DFT results

orthorhombic AlB2N3 (Cmcm) by rev-vdW-DF2 -> largest Al–ligand distance in the first coordination shell 1.819 Å
monoclinic ScAlSi2O7 (C2), under biaxial strain of -0.75% in the (100) plane by PBE -> largest Al–ligand distance in the first coordination shell 1.992 Å, ε_⊥ (normal to the (100) plane) 0.630 %
monoclinic InGaAl2As2Sb2 (Pm), under biaxial strain of -2.4% in the (001) plane by r2SCAN -> largest Al–ligand distance in the first coordination shell 2.640 Å, ε_⊥ (normal to the (001) plane) 1.280 %
monoclinic indium gallium aluminum phosphide In2GaAl2P5 (Cm), under biaxial strain of -3% in the (001) plane by PBE -> largest Al–ligand distance in the first coordination shell 2.385 Å, ε_⊥ (normal to the (001) plane) 2.449 %
Ga2AlAs3 (Imm2), -1.5% biaxial strain in the (001) plane by r2SCAN -> largest Al–ligand distance in the first coordination shell 2.444 Å, ε_⊥ (normal to the (001) plane) 1.321 %
monoclinic indium aluminum nitride InAlN2 (Cm), uniaxially strained by +3.6% along [010] by r2SCAN -> largest Al–ligand distance in the first coordination shell 2.020 Å, strain averaged over the two transverse directions -0.994 %
Ir4CoCu4Al7 (Cmm2), -1.5% biaxial strain in the (100) plane by LDA -> largest Al–ligand distance in the first coordination shell 3.125 Å, ε_⊥ (normal to the (100) plane) 1.215 %
AlCu (P21/m), +1% biaxial strain in the (010) plane by PBEsol -> largest Al–ligand distance in the first coordination shell 2.968 Å, ε_⊥ (normal to the (010) plane) -0.826 %
TiAl2 (Cmmm) by PBE -> largest Al–ligand distance in the first coordination shell 2.902 Å
Zn2InAl3O8 (Cm), -1.5% biaxial strain in the (100) plane by PBE -> largest Al–ligand distance in the first coordination shell 2.026 Å, ε_⊥ (normal to the (100) plane) 1.082 %
GaAl3N4 (Cm), +2.4% biaxial strain in the (001) plane by PBEsol -> largest Al–ligand distance in the first coordination shell 1.933 Å, ε_⊥ (normal to the (001) plane) -1.735 %
monoclinic Rh-Cu-Al compound RhCu2Al6 (C2/m), uniaxially strained by -1% along [100] by PBE -> largest Al–ligand distance in the first coordination shell 3.108 Å, strain averaged over the two transverse directions 0.341 %
monoclinic Ga3AlAs2Bi2 (Pm), under biaxial strain of +1% in the (001) plane by PBE -> largest Al–ligand distance in the first coordination shell 2.788 Å, ε_⊥ (normal to the (001) plane) -0.544 %
AlCoPtNi (Pmmm), -2% uniaxial strain along [001] by PBEsol -> largest Al–ligand distance in the first coordination shell 2.595 Å, strain averaged over the two transverse directions 0.774 %
orthorhombic gallium aluminum arsenide GaAl4As5 (Imm2) by LDA -> largest Al–ligand distance in the first coordination shell 2.444 Å
Fe2AlB2 MAB phase, under biaxial strain of +1.6% in the (001) plane by PBE -> largest Al–ligand distance in the first coordination shell 2.317 Å, ε_⊥ (normal to the (001) plane) -1.238 %
monoclinic Al6Ga2P7N (Cm), [001], [010] shear strain component = +3% by PBE (remark: doubtful: the result may have an error that comes from the set-up or the analysis) -> largest Al–ligand distance in the first coordination shell 2.366 Å
orthorhombic In3AlP3As (Amm2), at p = 3 GPa by PBE -> largest Al–ligand distance in the first coordination shell 2.676 Å, volume change -3.692 %
orthorhombic Al2In2BiAs2Sb (Pmm2) by PBE -> largest Al–ligand distance in the first coordination shell 2.740 Å
orthorhombic perovskite scandium orthoaluminate, under biaxial strain of -1.2% in the (001) plane by PBE -> largest Al–ligand distance in the first coordination shell 1.916 Å, ε_⊥ (normal to the (001) plane) 0.827 %
monoclinic indium aluminum oxide InAlO3 (C2/m), uniaxially strained by +1.5% along [001] by PBEsol -> largest Al–ligand distance in the first coordination shell 1.808 Å, strain averaged over the two transverse directions -0.446 %
orthorhombic indium gallium aluminum antimonide InGa2Al2Sb5 (Imm2), at p = 6 GPa by PBEsol -> largest Al–ligand distance in the first coordination shell 2.593 Å, volume change -9.075 %
orthorhombic Ag-Al-Bi compound Ag6AlBi (Pmm2), uniaxially strained by -0.75% along [010] by PBE -> largest Al–ligand distance in the first coordination shell 3.243 Å
Ga2AlBP4 (Pm), -4.5% biaxial strain in the (001) plane by PBEsol -> largest Al–ligand distance in the first coordination shell 2.307 Å, ε_⊥ (normal to the (001) plane) 2.824 %